First-principles data

Compound  Space group  System  Functional  Remark  Result
tetragonal O3PbTi  P4mm  -  B1WC  doubtful: it relaxed to a cell whose proportions differ from the given one's by over 8%  calculated widest gap near the Fermi level 2.985 eV; calculated gap between filled and empty levels 2.985 eV
monoclinic HNaO  -  Mg_Na, 1 in 8  LDA  doubtful  net spin moment of the cell 0.072 μB; largest spin moment on one atom 0.010 μB
Br3INa  P-1  -  HSE  -  calculated widest gap near the Fermi level 2.592 eV; calculated gap between filled and empty levels 2.592 eV
ZrS2Br2  -  neutral S-on-Br antisite in a sheet, 30-atom cell  HISS  doubtful  electron affinity 5.67 eV
ordered Sn0.1Ge0.2Si0.7  P1  V_Si (q = 0) (site 6 of 7), 30-atom cell  MS0  doubtful: the run may have ended in a false, metastable or unconverged electronic or spin state  net spin moment of the cell 0.207 μB; largest spin moment on one atom 0.035 μB
Al3GaIn3N7  R3m  V_In (q = 0) (site 3 of 3), 42-atom cell, from the pure elements  HSE  doubtful: it includes the strain energy of another functional's geometry  defect formation energy 5.95 eV
Pd2ScY  -  slab cut parallel to the (110) plane, about 7 Å thick, with Cu for the outermost Pd  MS-B86bl  -  density of states within about 0.2 eV of the Fermi level 0.901 states/eV per atom
Ba8Sb5Te  I-4  Te_Sb (q = 0) (site 1 of 2), 28-atom cell, from the pure elements  PET-OMAD-S (machine-learned potential)  -  defect formation energy -1.86 eV